We ran PET-OMat-S (machine-learned potential) on InGaSb2 (space group P3m1) and found that its formation energy is -0.10 eV/atom.